First-principles data

Formula & Case & Functional & Remark & out-of-plane polar shift between the cation and anion sublattices at cation layer 13 [angstrom] & out-of-plane polar shift between the cation and anion sublattices at cation layer 14 [angstrom] & out-of-plane polar shift between the cation and anion sublattices at cation layer 15 [angstrom] & out-of-plane polar shift between the cation and anion sublattices at cation layer 16 [angstrom] \\
\hline
a shorted capacitor of tetragonal (P4mm) PbZr0.5Ti0.5O3 (001) between Ag(001) electrodes & 16 cation planes thick, ending in (Zr,Ti)O2 below and PbO above, ordered alloy, fcc Ag strained to fit the film, single domain, polarized away from the top interface, planes counted from the interface that the polarization points away from & r²SCAN+rVV10 & not checked against measurements; an interface reacted & 0.41 & 0.31 & 0.38 & 0.36 \\